Crystal, Case, Theory, Remark, "E_b relative to 2 free H atoms (positive if bound), E_F at the VBM of a-InGaZnO4 [eV]", "−ΔE for the capture of 2 free H atoms, E_F at midgap of a-InGaZnO4 [eV]"
O vacancy decorated with 2 H atoms near the amorphous SiO2/amorphous InGaZnO4 interface, 2.2 Å into the a-InGaZnO4 from interface 1, HISS, one site in one model; a lower structure may be missing; the passivant doesn't stay bonded at the defect; includes a wider rearrangement of the stack; an unsure charge correction; not checked against measurements, 12.45, 8.89